r²SCAN gives PdGeS [Pca2_1, No. 29] a median optical transition energy of 2.379 eV. HSE06+BSE gives rocksaline MoMgN2 (strained +1.5% in shear between [11-20] and [0001]) a median optical transition energy of 4.526 eV. r²SCAN gives Cu3LiNa2C6 [R32, No. 155] a median optical transition energy of 4.351 eV. rVV10 gives Kr [Fm-3m, No. 225] (external pressure of 4 GPa) a median optical transition energy of 12.08 eV. sX-LDA predicts that ZnGeP2 [Pmn2_1, No. 31] has a median optical transition energy of 4.120 eV. GGA-PBEsol gives ZnPbMg2Te4 [Pm, No. 6] (+1.5% [100] uniaxial strain) a median optical transition energy of 3.727 eV, a strain energy of 0.698 meV/atom and a uniaxial stress (tension positive) of 0.474 GPa. r²SCAN gives Mg2SiO4 [P-3m1] (-2.25% uniaxial strain along [1-100]) a median optical transition energy of 13.31 eV, a strain energy of 2.841 meV/atom and a uniaxial stress (tension positive) of -3.750 GPa. GGA-PBEsol gives Cd3HgS4 [R3m] a median optical transition energy of 4.540 eV.